DFT results

Compound  Space group  System  Theory  Magnetic moment [μB/atom]
Sr2RuNbO6  I4/m  +0.75% biaxial strain in the (001) plane  PBEsol+D3(BJ)-ATM  0.10